First-principles data

Sc₆Hf₄C₈Bi (space group P2/m, no. 10) was studied in r2SCAN, where its volume equals 14.7 Å³/atom.
Within r2SCAN+rVV10, RuSbS (space group P21/c) is found to have a magnetic moment of 0.00 μB/atom.